## monoclinic HfO₂, F on the O site (F_O), 3-fold O site, q = -1, 1e20 cm⁻³ defects, no phonon-carrier scattering, relaxation time approximation at 300 K
PBEsol (partly with r2SCAN force constants) + T-matrix and Boltzmann transport results
remark: the same calculation in r2SCAN missed its lab check on dopants that give free carriers; the defect's scattering is probably a little low; the change in the bonds probably reaches beyond the atoms calculated; the host's anharmonic force constants fit less well than usual; sensitive to a small gap between the defect's levels
vibrational frequency below which modes carry 50% of the phonon heat flux: 2.1 THz
MFP below which phonons contribute 50% of the lattice thermal conductivity: 40 nm

## two-atom system of uncharged Zr and Ag in free space, most stable electronic state found
scalar-relativistic r2SCAN results
energy of the second-lowest electron configuration found relative to the lowest at r = 0.3 Å: 0.20 eV
energy of the second-lowest electron configuration found relative to the lowest at r = 0.4 Å: 0.04 eV
energy of the second-lowest electron configuration found relative to the lowest at r = 0.45 Å: 0.08 eV
energy of the second-lowest electron configuration found relative to the lowest at r = 0.5 Å: 0.27 eV
energy of the second-lowest electron configuration found relative to the lowest at r = 0.6 Å: 0.37 eV
energy of the second-lowest electron configuration found relative to the lowest at r = 0.7 Å: 0.24 eV

## non-crystalline InGaZnO₄, In atom (neighbours O at 2.12, 2.12, 2.13, 2.14 and 2.22 Å; nearest metal Zn at 3.12 Å; 5.06 Å from the defect) at an O vacancy holding one H (charge 0; as H on metal; the missing O was bonded to 2 In, 1 Ga and 1 Zn; nearest metals In at 1.9 Å, In at 2.1 Å, Zn at 2.2 Å, Ga at 3.3 Å and Ga at 3.4 Å)
LAK on r2SCAN geometries results
remark: a learned potential made the glass; it may ionize in a larger cell; this form is never the stable one in HSE06
spin-up minus spin-down s-electron count in the atomic PAW sphere: 0.003 electrons
p-orbital spin population in the atom's PAW sphere: 0.000 electrons
spin-up minus spin-down d occupation in the atom's PAW sphere: 0.000 electrons

## Mo(110) slab with a p(2×1) array of O adatoms in threefold-coordinated hollows (½ monolayer), F atom (bonded to C; one of 3 alike) of intact adsorbed CF3COOH, adsorbate coverage of 0.89 per nm²
RPBE ΔSCF on r2SCAN+rVV10 geometries results
remark: its lab check passed, but had no case like this; at best metastable, as a reacted form is lower
F 1s core-level binding energy (CLBE, Fermi-level reference, aligned to one measured peak): 688.16 eV

## the product complex of the gas-phase ligand exchange NbBr5 + AlH3 → NbHBr4 + AlH2Br, singlet
ωB97X-D3(BJ) results
entropy relative to the separated reactants at 298 K and 1 bar: -139.0 J/(mol K)
additional inter-reactant Nb–Al bond distance: 2.97 angstrom
Nb-Al MBO (additional reactant–reactant bond): 0.31
additional inter-reactant Nb–H bond distance: 1.84 angstrom
Nb-H MBO (additional reactant–reactant bond): 0.52
additional inter-reactant Br–Al bond distance: 2.38 angstrom

## short-circuited Pt(111)/wurtzite AlN(0001)/Pt(111) capacitor, 6-cation-layer film, fcc Pt electrodes strained to the film's lattice, monodomain, sharp interfaces
RPBE on r2SCAN+rVV10 geometries results
remark: not checked against measurements; the film is so thin that its interfaces distort its middle; an electrode reconstructed
out-of-plane electric field E_z inside the film (negative if antiparallel to P): 0.1 MV/cm

## amorphous In-Zn oxide (In:Zn = 1:2), 13 O atoms (those within 4 Å of the defect) at an O vacancy holding one H (charge +1; as H on metal; the missing O was bonded to 3 In and 1 Zn; nearest metals Zn at 2.1 Å, In at 2.1 Å, In at 2.6 Å, In at 3.1 Å and In at 3.2 Å)
DFT-r2SCAN results
remark: not checked against measurements; a learned potential made the glass; without the cell's charged background, about 0.2 eV higher per unit of positive charge
average defect-induced change in the initial-state O 1s binding energy of the same atoms: 0.09 eV

## methylated amorphous SiO₂ with 2.8 Si-CH₃/nm² and 1.4 OH/nm² (model of SiOCH), reaction C-H* + RuO4 → C-(RuO4·H)* at a full inhibitor layer of HCOOH (bound by HCOOH + OH* → CHO2* + H2O; 1.4 per nm²), less one molecule per cell,, supercell area of 1.45 nm²
rev-vdW-DF2//r2SCAN+rVV10 results
remark: not checked against measurements; one patch of a glass that a learned potential made; the slab may have a lower form
E_TS relative to the separated reactants: 0.82 eV
activation barrier from the adsorbed state: 1.25 eV
increase in TS energy caused by the inhibitor, relative to the uninhibited surface, each at its best site: 0.00 eV
reaction energy with the products still adsorbed, referenced to the separated reactants: -0.63 eV

## gaseous BBrI2, name: bromodiiodoborane
r2SCAN-D4//ωB97X-D3(BJ) results
remark: not checked against measurements
adiabatic IP (cation undergoes rearrangement): 9.11 eV
electron affinity (vertical): 0.88 eV
EA_adiab: 1.33 eV
vertical detachment energy of the anion: 2.09 eV

## 4H-SiC, F on the C site (F_C), quasi-cubic C site, spin moment 0 μB in charge state +1 and 1 μB in charge state 0
HISS results
remark: this method missed its lab check
(+1/0) defect level above the top of the valence band: 3.26 eV
(+1/0) defect level below the bottom of the conduction band: 0.42 eV

## the reaction Ta(NH3)I3* → TaI3* + NH3* on N-terminated ε-TaN(10-11)
RPBE//rev-vdW-DF2 results
remark: this method puts whole depositions too far uphill
ΔE_rxn (species adsorbed separately): -0.72 eV

## TiO₂ in the rutile structure with Ti partially replaced by Mg and Ta (1 and 2, respectively, in 16 formula units), lowest in energy of the arrangements tried, relaxed to σ_ij = 0, Cm space group, indexed on the ideal rutile cell with a ≤ b
DFT (LDA) results
remark: not checked against measurements; the rutile cell can't hold a distortion that may lower it
a-axis lattice constant: 4.580 angstrom
lattice parameter b: 4.580 angstrom
length of lattice vector c: 2.942 angstrom
volume per formula unit: 30.85 Å³
maximum deviation of the cell angles from 90°: 0.1 degrees

## GaF3(01-12) at its fivefold site, reaction Ga(CH3)* + F* + CH4(g) → Ga(CH3)2* + HF(g) at a top Ga atom (originally bonded to 5 F), 2.01 nm² cell
HSE06-D3(BJ)//r2SCAN+rVV10 results
remark: not checked against measurements; a state may be metastable
reaction energy ΔE for taking up the ligand: 1.61 eV

## clean (111) surface of copper in comparison with amorphous HfO₂ bearing 6.7 OH per square nanometer, initial uptake of HfCl4 after the inhibitor 3-hexyne (100 Pa; a full layer wherever it stays), precursor partial pressure 10 Pa
transition-state theory on r2SCAN+rVV10 (no better than guessing on published processes) results
remark: this method missed its lab check on sticking probabilities; first steps on ideal surfaces, not a film's selectivity; one patch of a glass that a learned potential made; the limits are for a further step that takes 1 s or no time; this approach missed its lab check on selectivity; uptake on Cu(111) is rough; uptake on HfO2 may be too high
lower limit of log10 r_uptake(Cu(111)) − log10 r_uptake(HfO₂) at 250 °C: -10.5
lower limit of log10 r_uptake(Cu(111)) − log10 r_uptake(HfO₂) at 350 °C: -11.3
upper estimate of log10 of the uptake rate on Cu(111) relative to HfO₂ at 250 °C: -0.1
upper estimate of log10 of the uptake rate on Cu(111) relative to HfO₂ at 350 °C: -0.3

## splitting of Si(OH)₂F-OSiH₃ (model cluster for SiO₂) at its Si–O bond by the HF₂⁻ anion together with the NH₄⁺ cation in aqueous medium, extra explicit H2O: 3, etchant: 1 mol/L, preassociated, mechanism: associative
PBE0-D3(BJ)/SMD//B3LYP-D4 results
remark: this method missed its lab check
relative Gibbs energy of the pre-reactive complex (25 °C, separated reactants as zero): 2.0 kJ/mol
ΔG_TS1 referenced to the separate reactants (Si–F bond making and H transfer, T = 25 °C): 34.0 kJ/mol
ΔG_IM relative to the sum of the isolated reactants (adduct intermediate, T = 25 °C): 14.1 kJ/mol
relative Gibbs energy of TS2 (Si-O cleavage and H transfer, 25 °C, separated reactants = 0): 43.9 kJ/mol
Gibbs energy ΔG of the post-reactive complex relative to the reactants at infinite separation (25 °C): 2.4 kJ/mol

## gas-phase reaction SnMe3F → SnMe2F + Me
r2SCAN-D4//PBE0-D3(BJ) results
bond dissociation enthalpy at 298 K: 264.0 kJ/mol

## Si₄O₅N₂ film on the Si(001) substrate, N dangling bond (backed by two Si) with S in place of the N (charge 0; 4.8 Å into the amorphous Si4O5N2 from the interface; nearest its centre are S at 0.0 Å, Si at 2.1 Å and Si at 2.1 Å) in a stack
PBEsol on HSE06 geometries results
remark: atoms' shifts narrowly missed their lab check; one small model of the interface
change in initial-state N 1s binding energy caused by the defect at one atom 3.2 Å from its centre: 0.16 eV
defect-induced initial-state O 1s binding-energy shift for one atom 3.2 Å from the defect center (lower-valued of 2 site types at that distance): -0.16 eV
defect-induced initial-state O 1s binding-energy shift for one atom 3.2 Å from the defect center (higher-valued of 2 site types at that distance): 0.16 eV
change in initial-state Si 2p binding energy caused by the defect at one atom 3.4 Å from its centre: -0.04 eV
change in initial-state O 1s binding energy caused by the defect at one atom 3.5 Å from its centre: 0.02 eV
change in initial-state O 1s binding energy caused by the defect at one atom 3.6 Å from its centre: -0.01 eV

## the aqueous oxidation of the Si-Si bond of SiH2(OH)-Si(GeH3)3 (a cluster model of SiGe) by peracetic acid, 3 further explicit waters, etchant at 1 mol/L, an alternative to the lowest path found, multistep oxidation
r2SCAN-D4/SMD//B3LYP-D4 results
remark: this method missed its lab check
maximum Gibbs energy rise from the reactants or any minimum to a later transition state at 25 °C: 60.0 kJ/mol

## a free-standing (100) film of 7 cation layers cut from body-centred tetragonal (P42/mnm) AlN, indexed on a 5.3 × 5.3 × 3.1 Å cell, bare
one-shot HSE06 on r2SCAN+rVV10 orbitals and geometries results
remark: this method missed its lab check; the k-mesh can miss a band edge
IE from the bulk valence band edge (two-face mean): 6.78 eV

## polar orthorhombic (Pca21) ZrO2 with Sr on 3.12% of the cation sites and compensating vacancies on 1.56% of the O sites, (111) film at +3% biaxial strain, one quasi-random Zr31SrO63 cell
r2SCAN+rVV10 results
effective coordination number of strontium: 6.3
mean bond length of strontium atoms: 2.462 angstrom
effective coordination number of zirconium: 6.3
mean bond length of zirconium atoms: 2.148 angstrom
effective coordination number of oxygen: 3.2
mean bond length of oxygen atoms: 2.152 angstrom

## gaseous ScH2(NH2), name: amidodihydridoscandium
ωB97M-V without VV10//ωB97X-D3(BJ) results
total dipole moment: 2.11 D

## otherwise H-covered Si(001)-2×1, band of the symmetric Si-H stretch of SiH3 bonded to Ge (one mode per cell) at the reacting site after the step SiH3CH3(g) → SiH3* + CH3* (at neighbouring atoms of two dimers in one row (bare Ge and bare Ge)), 2.4 nm² cell
rev-vdW-DF2 results
remark: the product may have lower forms
average length of the bonds undergoing the stretching vibration: 1.496 angstrom

## otherwise H-covered GaN(0001), reaction OH* + H* → O* + H2(g) (elimination from an adsorbed fragment; the group's H leaves with the other site's H) at two neighbouring top atoms (Ga-OH and Ga-H), H on three top atoms in four, 1.05 nm² cell
r2SCAN+rVV10 results
remark: the surface rearranged as it relaxed
ΔE_ZPE of activation: -0.07 eV
ZPE(separated products) − ZPE(initial state): -0.19 eV

## the reaction ScCp2Cl* + AlI2* → ScCp2* + AlClI2* on Al/Sc-terminated Al3Sc(111)
rev-vdW-DF2 results
remark: this method puts whole depositions too far uphill
ΔE_rxn (species adsorbed separately): -0.01 eV

## gaseous HfCp(NH2)2, name: diamido(cyclopentadienyl)hafnium
r2SCAN-D4//ωB97X-D3(BJ) results
remark: not checked against measurements
vertical ionization potential: 5.90 eV
first adiabatic ionization energy: 5.59 eV

## orthorhombic IrYSi (Pnma), after r2SCAN structural relaxation, unit cell with b < a < c
DFT-r2SCAN results
ballistic conductance per unit area across the (001) plane: 0.234 ×10¹⁵ S/m²
ballistic conductance per unit area across the (100) plane: 0.218 ×10¹⁵ S/m²
ballistic conductance per unit area across the (010) plane: 0.303 ×10¹⁵ S/m²
ballistic conductance per unit area across the (110) plane: 0.288 ×10¹⁵ S/m²
ballistic conductance per unit area across the (101) plane: 0.229 ×10¹⁵ S/m²
ballistic conductance per unit area across the (011) plane: 0.310 ×10¹⁵ S/m²

## zinc-blende InP (F-43m), Ru on In's site
DFT-HSE06 results
ZPL (h⁺ capture at q = 0): 0.83 eV
structural relaxation energy after a defect of charge 0 captures a hole: 0.23 eV
average phonon energy for hole capture in charge state 0: 28 meV
lower bound on the Huang–Rhys factor S for hole capture in charge state 0: 8.3
classical hole capture barrier from the configuration coordinate diagram (initial charge 0): 0.39 eV
peak photon energy emitted if hole capture by the 0 charge state is radiative: 0.60 eV

## reaction cyclo[C(CHC)CHCHCHCH]* → cyclo[C(CHC)CCHCHCH]* + H* on Al-terminated RuAl(100)
harmonic transition-state theory on RPBE//rev-vdW-DF2 results
remark: the program warned about an electronic state
log10 of the forward rate coefficient in s⁻¹ at 200 °C: -1.6
log10 of the forward rate coefficient in s⁻¹ at 300 °C: 0.9
log10 of the forward rate coefficient in s⁻¹ at 400 °C: 2.6
log10(k_rev/s⁻¹) at 300 °C, per site at unit coverages: 3.7

## electron-attachment-induced fragmentation of vapor-phase AlHBr₂ into AlHBr⁻ and neutral Br
r2SCAN-D4//ωB97X-D3(BJ) results
remark: not checked against measurements
E_th (thermochemical, 0 K): 2.76 eV

## substitutional Sn (on Ti) at the (011) twin interface in Strukturbericht C54 TiSi₂, solute loading 3.53 atoms nm⁻², a the shortest axis, c the longest
r2SCAN + Landauer transport results
remark: this method missed its lab check on pure metals' clean boundaries; may not be converged
increase in resistance-area product over the clean boundary: 1.29 fΩ m²
RA: 2.12 fΩ m²
⟨R⟩, average electron reflection probability: 56.5 %
ballistic Landauer conductance per unit area: 0.2661 ×10¹⁵ S/m²

## amorphous 1:1:2 indium-gallium-zinc oxide, O atom (neighbours In at 2.03 Å (which has 5 O), In at 2.06 Å (4 O), Zn at 2.06 Å (5 O); 3.49 Å from the defect) at an O vacancy holding one H (charge 0; as H on metal; the missing O was bonded to 1 In and 2 Zn; nearest metals Zn at 1.8 Å, Zn at 2.2 Å, Zn at 2.8 Å, In at 3.0 Å and Zn at 3.3 Å)
DFT-r2SCAN results
remark: not checked against measurements; a learned potential made the glass; it may ionize in a larger cell; this form is never the stable one in HSE06
isotropic component of the ¹⁷O hyperfine tensor: -71.0 MHz
oxygen-17 principal hyperfine parameter A of smallest magnitude: -55.0 MHz
intermediate-magnitude principal value of the ¹⁷O hyperfine tensor: -55.0 MHz
largest-magnitude ¹⁷O A-tensor principal component: -103 MHz

## cubic AlAs, Cl interstitial defect (Clᵢ), in the energetically most favorable arrangement on its migration route
DFT-PBEsol results
remark: not checked against measurements
lowest principal value of the elastic dipole tensor for q = +1, E_F = E_VBM (positive = expansive): 5.1 eV
intermediate principal double-force moment of the defect (elastic dipole, positive = expansive), charge +1, Fermi level at the top of the valence band: 5.7 eV
maximum principal elastic dipole, charge +1, E_F − E_VBM = 0 (positive for expansion): 18.0 eV